Simulation summary

When the reaction O-[C4H12NSi]* + AlMe3 → O-AlMe2* + [C4H12NSi]Me (AlMe3 = trimethylaluminium) at a full inhibitor layer of bis(dimethylamino)dimethylsilane (bound by SiMe2(NMe2)2 + H* → SiC4H12N* + C2H7N; 1.8 per nm²) on amorphous Al₂O₃ surface with an OH density of 7.2 nm⁻² (1.11 nm² surface unit cell, gas-phase pressure of 10 Pa) is calculated with transition-state theory on rev-vdW-DF2//r²SCAN+rVV10 (remark: not checked against measurements; from a constrained structure, not a true saddle; one patch of a glass that a learned potential made; the slab has a lower form; with estimated vibrations), the decadic logarithm of the rate coefficient in s⁻¹ for reaction out of the adsorbed state at 250 °C is -5.5.
When the reaction CoCp2 → Co(C5H5)* + C5H5* (CoCp2 = bis(cyclopentadienyl)cobalt) at a full inhibitor layer of butanethiol (bound by BuSH → C4H9S* + ½ H2; 6.1 per nm²), less one molecule per cell, on bare Cu(111) (1.48 nm² cell, gas at 10 Pa) is calculated with transition-state theory on rev-vdW-DF2//r²SCAN+rVV10 (remark: not checked against measurements; a surface atom is drawn up, over an unknown barrier; from a constrained structure, not a true saddle; with estimated vibrations), the decadic logarithm of the rate coefficient in s⁻¹ for reaction out of the adsorbed state at 250 °C is -25.0.
When the reaction HfCpCl3 → C5H4Cl3Hf* + H* (by C-H scission; HfCpCl3 = trichloro(cyclopentadienyl)hafnium) at a full inhibitor layer of acetic acid (bound by AcOH → C2H3O2* + ½ H2; 7.6 per nm²), less one molecule per cell, on clean Ru(0001) surface (1.57 nm² surface unit cell, gas-phase pressure of 10 Pa) is calculated with transition-state theory on optB88-vdW//r²SCAN+rVV10 (remark: not checked against measurements; with estimated vibrations), the decadic logarithm of the rate coefficient in s⁻¹ for reaction out of the adsorbed state at 250 °C is -4.2.
When the reaction Si-H* + HfCl4 → Si-HfCl3* + HCl on β-Si₃N₄(0001) surface terminated with 6.0 Si-H and 6.0 NH groups per nm² (1.50 nm² surface unit cell, gas-phase pressure of 10 Pa) is calculated with transition-state theory on ωB97M-V//r²SCAN+rVV10 (remark: r2SCAN+rVV10 missed its lab check on sticking probabilities; with estimated vibrations), the decadic logarithm of the rate coefficient in s⁻¹ for reaction out of the adsorbed state at 250 °C is -12.4.